Simulation summary

At the r²SCAN level, SrRuIrSn2 (P4/nmm) shows an ε1 at 633 nm of -6.9 and an imaginary part of the dielectric function at 633 nm of 19.

At the r²SCAN level, LaPdAgAu (R3m) shows a N(EF) of 0.37 per eV per atom.

At the r²SCAN level, Y2GeSi (P2_1/m) shows a number of electrons in occupied 4d states per Y atom of 2.2, a mean energy of the filled yttrium 4d states measured from the Fermi level of -2.14 eV, a number of electrons in occupied 4s states per Ge atom of 1.3, a mean energy of the filled germanium 4s states measured from the Fermi level of -8.99 eV, a number of electrons in occupied 4p states per Ge atom of 3.0 and a mean energy of the filled germanium 4p states measured from the Fermi level of -2.98 eV.

At the r2SCAN+U level, BaZnNiF7 (P21/c) shows a spontaneous magnetization of 0.092 T.

According to r²SCAN, Cr3N2 (I4/mmm) has a volume dependence of the magnetic moment, ∂ln m/∂ln V of 1.00 and a hydrostatic bulk modulus of 186 GPa.

At the r²SCAN level, Ba2MgAg6In (C2/m) shows a formation energy from the elements of -0.2 eV per atom.

At the r2SCAN+rVV10 level, NbVS5 (P2_1/m) shows a number of electrons in occupied 4d states per Nb atom of 4.0, a number of electrons in occupied 3d states per V atom of 3.7, a mean energy of the filled vanadium 3d states measured from the Fermi level of -2.59 eV, a number of electrons in occupied 3p states per S atom of 4.4 and a mean energy of the filled sulfur 3p states measured from the Fermi level of -3.93 eV.

According to HSE06, ZnNbF6 (P-1) has a theoretical band gap Eg of 2.2 eV.

At the r2SCAN+rVV10 level, CsRbIn2Cl8 (I-4) shows a mean Bader basin volume V_Bader of Cs of 36.5 Å^3, a mean Bader basin volume V_Bader of Rb of 28.0 Å^3, a mean Bader basin volume V_Bader of In of 16.4 Å^3 and a mean Bader basin volume V_Bader of Cl of 35.1 Å^3.

At the r²SCAN level, TaCoNiPt (Pmmm) shows a stiffness coefficient c11 of 335 GPa, a stiffness coefficient c12 of 179 GPa, a stiffness coefficient c13 of 181 GPa, a stiffness coefficient c22 of 344 GPa, a stiffness coefficient c23 of 185 GPa and a stiffness coefficient c33 of 415 GPa.

According to r²SCAN, Pr2O2Te (I4/mmm) has a number of electrons in occupied 5d states per Pr atom of 1.4, a centroid of the occupied Pr 5d PDOS (E_VBM = 0) of -3.44 eV, a number of electrons in occupied 2p states per O atom of 4.8, a centroid of the occupied O 2p PDOS (E_VBM = 0) of -3.37 eV, a number of electrons in occupied 5s states per Te atom of 1.7 and a centroid of the occupied Te 5s PDOS (E_VBM = 0) of -10.08 eV.

According to r2SCAN+rVV10 shifted to the HSE06 gap, ScInS3 (P2_1/m) has a static index of refraction (electronic only) of 2.42, a high-frequency relative permittivity of 5.86, a refractive index n (λ = 589 nm) of 2.59, a long-wavelength Δn of 0.104, a birefringence Δn at 589 nm of 0.128 and an Abbe no. of 10.

At the r2SCAN+rVV10 level, FeTaTe4 (C2/m) shows a magnetic moment of 0.0 μB per atom.

According to r2SCAN+rVV10, Pb3Se2S (Immm) has an electric field gradient Vzz at Se of -0.92 ×10²¹ V/m², an asymmetry parameter η of the Se EFG tensor of 0.39, an electric field gradient Vzz at S of 0.78 ×10²¹ V/m², an asymmetry parameter η of the S EFG tensor of 0.39, an abs(CQ) for S of 1.30 MHz and a highest nuclear quadrupole resonance frequency of sulfur of 0.667 MHz.

At the r²SCAN level, Ni3AuN (Cmmm) shows an Im ε_inter at ħω = 3 eV of 12 and an Im ε_inter at ħω = 5 eV of 8.9.

At the r²SCAN level, Ca3Ag2AuIn3 (P-62m) shows an absorption cross section per unit volume of a small sphere in water from 400 to 700 nm of 25 μm²/μm³ and an absorption cross section per unit volume of a small sphere in water from 700 to 1350 nm of 5.0 μm²/μm³.